1. vacuum-separated ZrO2 (111) slab containing 5 cation planes and constructed from the cubic structure (space group Fm-3m), at -3% biaxial strain, bare, held to its symmetry: r2SCAN+rVV10 (remark: not checked against measurements; keeps its phase only while its symmetry is held) mean cation Bader charge in cation layer 1 (counted from the surface, mean of both faces) 2.69 e, mean cation Bader charge in cation layer 2 (counted from the surface, mean of both faces) 2.71 e, mean cation Bader charge in cation layer 3 (counted from the surface, mean of both faces) 2.71 e
2. a free-standing (001) film of 2 cation layers cut from monoclinic (P21/c) Hf0.5Zr0.5O2, Hf and Zr in alternate planes, bare: r2SCAN+rVV10 (remark: not checked against measurements; it may have no barrier to the lower form; only metastable) mean cation Bader charge in cation layer 1 (counted from the face with the higher vacuum level) 2.59 e, mean cation Bader charge in cation layer 2 (counted from the face with the higher vacuum level) 2.57 e
3. free-standing (111) slab of polar orthorhombic (Pca21) HfO2 with 5 cation layers, polar axis [001], F-substituted surfaces, 1 O per 45 Å² on each face exchanged for 2 F apiece: r2SCAN+rVV10 (remark: not checked against measurements) mean cation Bader charge in cation layer 1 (counted from the polarization's positive face) 2.67 e, mean cation Bader charge in cation layer 2 (counted from the polarization's positive face) 2.66 e, mean cation Bader charge in cation layer 3 (counted from the polarization's positive face) 2.66 e, mean cation Bader charge in cation layer 4 (counted from the polarization's positive face) 2.67 e, mean cation Bader charge in cation layer 5 (counted from the polarization's positive face) 2.67 e